amorphous Al2O3 bearing 7.2 OH groups per square nanometer, F atom (bonded to C) of intact adsorbed CH2F2, at a coverage of 0.90/nm² / r2SCAN ΔSCF on r2SCAN+rVV10 geometries (remark: its lab check passed, but had no case like this; one small patch, and a learned potential made the glass; the surface is metastable, as it has a lower form) / EB(F 1s) (adsorbate-free surface E_vac = 0, calibrated to one experimental line): 693.62 eV